* aqueous cleavage of the Ge-S bond of Ge(OH)3-SGeH3 (a cluster model of sulfur-passivated germanium) by HF2⁻, 3 further explicit waters, etchant at 1 mol/L, associative path: B3LYP-D4/C-PCM (remark: this method missed its lab check) Gibbs energy rise at 25 °C (between the two points that set ωB97M-V's barrier) 74.4 kJ/mol
* aqueous oxidation of the Si-Si bond of SiH(OSiH3)(SiH3)-SiH3 (a cluster model of silicon's native oxide) by peracetic acid, 3 further explicit waters, etchant at 1 mol/L, multistep oxidation: B3LYP-D4/C-PCM (remark: this method missed its lab check) Gibbs energy rise at 25 °C (between the two points that set ωB97M-V's barrier) 83.9 kJ/mol
* aqueous cleavage of the Ge-Si bond of Ge(OSiH3)3-SiH3 (a cluster model of SiGe under its native oxide) by HF, 3 further explicit waters, etchant at 1 mol/L, direct path with no adduct: B3LYP-D4/C-PCM (remark: this method missed its lab check; ωB97M-V's barriers for Ge and SiGe are far above those from measured etch rates) Gibbs energy rise at 25 °C (between the two points that set ωB97M-V's barrier) 207.5 kJ/mol
* the aqueous cleavage of the Si-Si bond of SiH(OSiH3)2-SiH3 (a cluster model of silicon's native oxide) by water, 3 further explicit waters, in pure water, associative path: B3LYP-D4/C-PCM (remark: this method missed its lab check) Gibbs energy rise at 25 °C (between the two points that set ωB97M-V's barrier) 116.5 kJ/mol
* the aqueous cleavage of the Si-O bond of Si(OSiH3)F2-OSiH3 (a cluster model of SiO2) by NH2O⁻, 3 further explicit waters, etchant at 1 mol/L, associative path: B3LYP-D4/C-PCM (remark: this method missed its lab check) Gibbs energy rise at 25 °C (between the two points that set ωB97M-V's barrier) 75.0 kJ/mol
* Al–N bond rupture by aqueous HF attack on the [Al(OH)3–NH2]⁻ cluster used to model AlN in alkali, 3 further explicit waters, etchant at 1 mol/L, a path on which the metal first binds the new group: B3LYP-D4/C-PCM (remark: this method missed its lab check; the metal has fewer neighbors than in many solids, so may react far more easily than its film; the metal may hold too few waters; ωB97M-V's barriers on metals are below measured ones) Gibbs energy rise at 25 °C (between the two points that set ωB97M-V's barrier) 12.1 kJ/mol
* the aqueous cleavage of the Ge-H bond of GeH(GeH3)2-H (a cluster model of germanium) by HF2⁻, 2 further explicit waters, etchant at 1 mol/L, direct path with no adduct: B3LYP-D4/C-PCM (remark: this method missed its lab check; ωB97M-V's barriers for Ge and SiGe are far above those from measured etch rates) Gibbs energy rise at 25 °C (between the two points that set ωB97M-V's barrier) 133.2 kJ/mol
* the aqueous cleavage of the Ga-P bond of Ga(OH)2(H2O)-PH2 (a cluster model of GaP) by acid hydrolysis with H3O⁺, 6 further explicit waters, etchant at 1 mol/L, hydrolysis: B3LYP-D4/C-PCM (remark: this method missed its lab check; the metal has fewer neighbors than in many solids, so may react far more easily than its film; the metal may hold too few waters; ωB97M-V's barriers on metals are below measured ones) Gibbs energy rise at 25 °C (between the two points that set ωB97M-V's barrier) 61.6 kJ/mol
* hydrolysis of the Si–Ge bond in the SiGe cluster model SiH(GeH3)2-GeH3 by H2O in aqueous solution, 3 further explicit waters, in pure water, associative path: B3LYP-D4/C-PCM (remark: this method missed its lab check; ωB97M-V's barriers for Ge and SiGe are far above those from measured etch rates) Gibbs energy rise at 25 °C (between the two points that set ωB97M-V's barrier) 128.6 kJ/mol
* reaction [GeF4–F]⁻(aq) + H2O (Ge–F bond scission), 3 further explicit waters, in pure water, associative path: B3LYP-D4/C-PCM (remark: this method missed its lab check) Gibbs energy rise at 25 °C (between the two points that set ωB97M-V's barrier) 54.6 kJ/mol
* H3O⁺-promoted hydrolysis of the Ge–O bond of the SiGe oxide model cluster Ge(OH)3-OSi(OH)3 in water, 3 further explicit waters, etchant at 1 mol/L, associative path: B3LYP-D4/C-PCM (remark: this method missed its lab check; probably too high, as the hydronium must stay beside the bond) Gibbs energy rise at 25 °C (between the two points that set ωB97M-V's barrier) 59.6 kJ/mol
* Al–O bond cleavage in the aluminum silicate cluster model [Al(OH)3–OSi(OH)3]⁻ by aqueous H3PO4, 3 further explicit waters, etchant at 1 mol/L, a path on which the metal first binds the new group: B3LYP-D4/C-PCM (remark: this method missed its lab check; the metal has fewer neighbors than in many solids, so may react far more easily than its film; the metal may hold too few waters; ωB97M-V's barriers on metals are below measured ones; forms with a further bridge, which can be much lower, were left out) Gibbs energy rise at 25 °C (between the two points that set ωB97M-V's barrier) 49.8 kJ/mol